compound  symmetry  theory  result
Ga2La2Si  No. 63  r²SCAN  states at the Fermi level per eV per atom of its element (La 5d) 0.67; states at the Fermi level per eV per atom of its element (La 4f) 0.064; states at the Fermi level per eV per atom of its element (Ga 4s) 0.015; states at the Fermi level per eV per atom of its element (Ga 4p) 0.30; states at the Fermi level per eV per atom of its element (Si 3p) 0.12
FeCoPd6  P4/mmm  r²SCAN  elastic constant (C11) 230 GPa; elastic constant (C12) 164 GPa; elastic constant (C13) 152 GPa; elastic constant (C33) 238 GPa; elastic constant (C44) 85.7 GPa; elastic constant (C66) 97.4 GPa
InAu6Cu5  No. 10  r²SCAN  formation energy -0.07 eV/atom
FeBiSrO4  No. 11  r²SCAN+U  electrons per atom (filled shells, Bi 6s) 1.6; band centre from the valence band top (filled shells, Bi 6s) -8.47 eV; electrons per atom (filled shells, Bi 6p) 1.5; band centre from the valence band top (filled shells, Bi 6p) -3.32 eV; electrons per atom (filled shells, Fe 3d) 5.7; band centre from the valence band top (filled shells, Fe 3d) -4.85 eV